Calculated properties

compound & space group & system & method & remark & energy of formation [eV/atom] \\
\hline
Hf3TaRh2 & P4/mmm & - & DFT (PBEsol) & - & -0.56 \\
Gd4RhIn & #216 & - & r2SCAN meta-GGA & - & -0.54 \\
Ba3Ca3As2P4 & #189 & - & r2SCAN meta-GGA & - & -1.25 \\
PdCo2Ge2 & P4/mbm & - & PET-OMat-S (machine-learned potential) & - & -0.22 \\
Ti4VGa3 & #140 & - & r2SCAN meta-GGA & doubtful & -0.49 \\
Cs3AlGa2Bi3H3 & #146 & - & r2SCAN meta-GGA & - & -0.36 \\
FeCoPt2 & Cm & - & SevenNet-l3i5 (machine-learned potential) & - & -0.18 \\
HfZrSSe3 & #8 & atomically thin sheet, 1-layer & rVV10 & - & -1.30 \\
Cs2PtH4 & #136 & - & HSE06 hybrid DFT & - & -0.48 \\
CoNiB2 & Pmc21 & - & rev-vdW-DF2 & doubtful: it includes the strain energy of another functional's geometry & -0.32 \\
Sr2CaP2O8 & R-3m & - & r2SCAN meta-GGA & - & -3.19 \\
V2CAs2 & R-3m & sheet, 1 layer & mBEEF & doubtful: it includes the strain energy of another functional's geometry & -0.44 \\
CaMgLa4Zn6 & #139 & - & r2SCAN+D3(BJ) & - & -0.26 \\
Lu2PdCu & #26 & - & DFT (PBEsol) & - & -0.59 \\
SrBe2PAs & I4mm & - & HSE06 hybrid DFT & doubtful: it includes the strain energy of another functional's geometry & -0.75 \\
Ti2Pt3S5Se5 & #8 & - & rVV10 & - & -0.72 \\